Formula, Symmetry, System, Method, Total spin magnetic moment of the cell [μB], Maximum site-projected spin moment [μB]
CeSeH, P63/mmc, "I substituting for Se, 1 in 8", DFT-HSE06, 8.884, 0.940